First-principles data

| crystal | space group | theory | calculated bandgap energy [eV] | experiment |
|---|---|---|---|---|
| ordered K0.5Na0.5AuO2 | No. 47 | HSE06 hybrid DFT | 2.81 | - |
| HgTe (mercuric telluride) | No. 15 | r2SCAN meta-GGA | 0.94 | HgTe (phase not stated): band gap = 0.0 eV (zero-gap material) |
| CaRhSi3 | No. 65 | r2SCAN meta-GGA | 0.00 | - |
| NaAg2F3 | No. 166 | DD-RSH-CAM with spin-orbit coupling | 4.30 | - |